DFT results

MgZnSe2 (space group Pmc21), (010) surface, 14.2 Å film by HSE06 => calculated band gap 3.1 eV
IrPt intermetallic (space group P4/nmm, #129) by LDA => density of states N(E) averaged over approximately E_F ± 0.4 eV 1.169 states/eV per atom
Ta8Nb5 intermetallic (space group P-1, #2), neutral Nb-on-Ta antisite defect (site 4 of 4), 26-atom cell by HSE06 => density of states N(E) averaged over approximately E_F ± 0.4 eV 1.077 states/eV per atom
barium hafnium zirconium oxide (Ba2Hf2ZrO8) (space group C2/m, #12) by MACE-MPA-0 (machine-learned potential) => enthalpy of formation -3.5 eV atom⁻¹